Simulation summary

bare Co(0001) surface, dicarbonyl(cyclopentadienyl)cobalt adsorbed on a full inhibitor layer of aniline (bound by aniline → C6H6N* + ½ H2; 2.0 per nm²), less one molecule per cell,, in-plane cell area 1.47 nm²
functional: r2SCAN+rVV10
shortest distance from the molecule's C to the surface's Co: 1.99 angstrom
Co height of the precursor above the pristine layer's top heavy atom: 0.0 angstrom
net Bader charge of the adsorbed molecule: -1.27 e